DFT results

α-cristobalite SiO2(101) with 4.9 single silanols per nm², reaction O-W(NtBu)2(NMe2)* + H2O2 → O-W(NtBu)2(OOH)* + HNMe2 (co-reactant's ligand exchange; following O-H* + W(NtBu)2(NMe2)2 → O-W(NtBu)2(NMe2)* + HNMe2; the grafted W is bonded to one O of the surface), 1.63 nm² cell / transition-state theory on r²SCAN+rVV10 (remark: this method missed its lab check on barriers; the products lie above the transition state) / log10 surface reaction rate constant (s⁻¹, from the adsorbed state, 300 °C): 8.4 / log10 surface reaction rate constant (s⁻¹, from the adsorbed state, 400 °C): 8.9